Calculated properties

MACE-MPA-0 (machine-learned potential) predicts that Ga$_{Co}$ in tetragonal CoNiSi$_4$ [P4/mmm] (1 out of 4) has a substitutional energy of 3.54 eV. PBEsol predicts that trigonal CuInSSe [P3m1] has a bulk modulus K of 62 GPa. HSE06@PBE gives monoclinic AlAsInP [Cm] a calculated band-gap energy of 1.97 eV. HSE06 predicts that the (001) surface of diamond cubic Si [Fd-3m] (9.5 Å film, hydrogen-capped) has an electron affinity χ of 3.57 eV. SevenNet-l3i5 (machine-learned potential) predicts that HfMoCN [P3m1] has a lowest optical phonon frequency at Γ (imaginary shown as negative) of 143.3 cm⁻¹. PBE+D3 predicts that Pb substituting for Li in LiGaS2 [R3m] (1 in 7) (remark: doubtful: it includes the strain energy of another functional's geometry) has a substitutional energy of 2.91 eV. PBEsol gives a neutral N interstitial in HfNbCN [P-6m2] (32-atom cell) a largest displacement of a host atom of 0.656 angstrom. PBE+D3(BJ) gives monoclinic Ga$_4$SSe$_2$Te$_3$ [Cm] a density of 5.919 g/cm^3, a ⟨d$_{NN}$⟩ of 2.593 angstrom, an a of 15.45 angstrom, a b of 3.802 angstrom, a c-axis length of 8.192 angstrom and a conventional unit cell angle β of 96.56 deg. PBE gives the (10$\bar{1}$0) trigonal CdMn$_3$Te$_4$ surface [P$\bar{3}$m1] (3.7 Å thick film) (remark: not the ground state) a ⟨d$_{NN}$⟩ of 2.812 angstrom, a film thickness (nucleus to nucleus) of 2.797 angstrom and a minimum atomic pair distance r$_{min}$ of 2.765 angstrom. PBE gives a neutral Ga vacancy (site 2 of 3) in In2Ga3AlSb6 [P3m1] (36-atom cell) a max. atomic spin moment m$_s$ of 0.070 μ_B. PBE+D3(BJ) gives a (0001) slab of akimotoite (magnesium metasilicate) [R$\bar{3}$] (13.7 Å thick film) (remark: doubtful: it includes the strain energy of another functional's geometry) a surface energy per unit area of 1.50 J/m2. PET-OMat-S (machine-learned potential) predicts that a neutral B vacancy in BN [I-4m2] (under -2% of biaxial strain in the (001) plane, 32-atom cell, N-rich) has an E$_f$ of 5.78 eV. SevenNet-0 (machine-learned potential) gives I substituting for Te (site 2 of 3) in VMoSTe3 [P3m1] (1 in 12) (remark: doubtful: it includes the strain energy of another functional's geometry) a substitutional energy of 0.08 eV. r2SCAN gives tetragonal NbO$_4$W [P$\bar{4}$2$_1$m] a DOS near E$_F$ (about ±0.4 eV) of 0.341 states/eV per atom. PET-OMAD-S+D3(BJ) (machine-learned potential) predicts that In3GaAs4 [P3m1] (remark: doubtful: the cell and its end members may not have kept one structure) has an excess enthalpy over a mechanical mixture of P63mc InAs and P63mc GaAs of 20.65 meV per atom. PBEsol predicts that La$_{Sc}$ in rhombohedral BiO$_3$Sc [R3c] (1 out of 6) (remark: doubtful: two programs disagree under PBEsol) has a substitutional energy of 1.20 eV.